First-principles data

Compound & Space group & Functional & E_f [eV per atom] \\
\hline
Pb2CaTe3 & Immm, no. 71 & DFT (PBEsol) & -0.79 \\